Simulation summary

| Compound | Space group | Case | Theory | Remark | Result |
|---|---|---|---|---|---|
| cluster of 3 niobium atoms on the tungsten (110) surface with half a monolayer of oxygen ordered (2×1) in threefold hollow sites | - | lowest-energy structure found, surface reactions included | r2SCAN+rVV10 | it reacts with the surface, and a lower structure may well be missing | r_min(Nb-Nb) within the cluster 3.02 Å; d_min to surface O 1.89 Å; net Bader charge of the cluster 4.41 e; net Hirshfeld spin moment of the cluster 0.0 Bohr magnetons; binding energy of the cluster to the surface, relative to the free cluster in the same frozen geometry (positive if bound) 17.52 eV |
| F-doped amorphous In-Ga-O (one F_O, In:Ga = 1:5) | - | charge state +1, fluoride ion, F–Ga bond lengths 1.99 and 2.03 Å | r2SCAN | a learned potential made the glass | ω_max of the defect (harmonic, host fixed) 412 1/cm; Bader charge of that F -0.79 e |
| gas-phase reaction Mo(cyclo[CH2CHCHCHCHCHCH])(CO)2 + Si(OH)(OSiH3)3 → MoH(OSi(OSiH3)3)(cyclo[CH2CHCHCHCHCHCH])(CO)2 | - | second reactant: a molecular model of a lone silanol; surface modeled: silica | ωB97M-V//ωB97X-D3(BJ) | - | transmission coefficient κ (Eckart tunneling, highest TS, 100 °C) 1; transmission coefficient κ (Eckart tunneling, highest TS, 200 °C) 1; transmission coefficient κ (Eckart tunneling, highest TS, 300 °C) 1; transmission coefficient κ (Eckart tunneling, highest TS, 400 °C) 1 |
| a single Co adatom on Ta(110) with Ti in a quarter of its top layer | - | - | RPBE | the same calculation in r2SCAN+rVV10 missed its lab check on metal adatoms; functionals disagree on its spin; the added element's arrangement is assumed | Ead, free-atom reference (negative for exothermic adsorption) -4.422 eV |
| splitting of AlF2(H2O)-OAl(OH)2(H2O) (Al2O3 model cluster) at the Al–O bond by H2O2 (its O–O bond remaining unbroken) under aqueous conditions | - | 3 added explicit waters, c(etchant) = 1 mol/L, via initial addition of the new group to the metal | LC-ωPBE-D3(BJ)/SMD//B3LYP-D4 | this method missed its lab check; includes the metal's uptake of water; the metal may hold too few waters; forms with a further bridge, which can be much lower, were left out | ΔGRC relative to isolated reactants (T = 25 °C) -32.3 kJ/mol; ΔG of the first intermediate (bond unbroken, new non-aqua ligand on the metal) vs. separated reactants at 25 °C -24.6 kJ/mol; free energy at 25 °C of the second activated complex (2 hydrogen transfers) relative to the sum of the individual reactant free energies -1.9 kJ/mol; G(INT2) − G(separated reactants) at 25 °C (bond intact, new non-aqua ligand on the metal) -18.0 kJ/mol; relative Gibbs energy of TS3 (Al-O scission, 25 °C, separated reactants = 0) 30.2 kJ/mol |
| amorphous-phase SiO2, θ(F) = 4.1 nm⁻² | - | etch step (*O)SiF3 + Cl(g) → *O• + SiClF3(g) (Cl• breaking the last Si-O back bond, from the Si side; once the site has reacted with 1 HF), site with one Si atom initially bonded to three F (1.56, 1.56, 1.57 Å) and one O (1.60 Å), 1.45 nm² surface cell | RPBE//r2SCAN+rVV10 | not checked against measurements; one patch of a glass that a learned potential made; one site of one small amorphous model; the surface is metastable, as it has a lower form; without the halogen atom's spin-orbit coupling | adsorption energy of the unreacted molecule (negative = exothermic) 0.11 eV; reaction energy from the separated reactants to the separated products 0.74 eV; reaction energy from the separated reactants to the adsorbed products, before desorption 0.92 eV |
| CH3CH(CH3)OH* → CH3CH(CH2)OH* + H* on Ir(111) at a MeCp precoverage of 1.9 nm⁻² | - | in-plane cell area 1.61 nm² | r2SCAN+rVV10//rev-vdW-DF2 | the same calculation in rev-vdW-DF2 missed its lab check on clean surfaces' barriers | intrinsic activation energy of the surface step, from the adsorbed reactant 0.63 eV |
| zirconium(IV) silicate | #141 | sodium incorporated on the zirconium sublattice (NaZr) | r2SCAN | - | nearest-neighbor Na-O distance (charge state +1) 2.13 Å; sodium displacement from the lattice site in the +1 charge state 0.18 Å; nearest-neighbor Na-O distance (charge state -1) 2.14 Å; sodium displacement from the lattice site in the -1 charge state 0.21 Å; nearest-neighbor Na-O distance (charge state -2) 2.16 Å; sodium displacement from the lattice site in the -2 charge state 0.08 Å |